Calculated properties

crystal; case; functional; remark; log10 of the rate of crossing the barrier in s⁻¹ (from the gas at 1 Torr, per free site, 100 °C); log10 of the rate of crossing the barrier in s⁻¹ (from the gas at 1 Torr, per free site, 200 °C); log10 of the rate of crossing the barrier in s⁻¹ (from the gas at 1 Torr, per free site, 300 °C); log10 of the rate of crossing the barrier in s⁻¹ (from the gas at 1 Torr, per free site, 400 °C); log10 of the rate constant of crossing the barrier in s⁻¹ (from the adsorbed state, 100 °C); log10 of the rate constant of crossing the barrier in s⁻¹ (from the adsorbed state, 200 °C)
α-cristobalite SiO2(101) with a single-silanol density of 4.9 nm⁻²; "reaction O-SiH2I* + H2O2 → O-SiHI(OH)* + H2O (oxidant's insertion; following O-H* + SiH2I2 → O-SiH2I* + HI; the grafted Si is bonded to one O of the surface), lateral cell size 1.63 nm²"; transition-state theory on rev-vdW-DF2//r2SCAN+rVV10; "not checked against measurements; a lower path may exist; other bonds change too"; 5.0; 4.1; 3.5; 3.2; 7.9; 8.7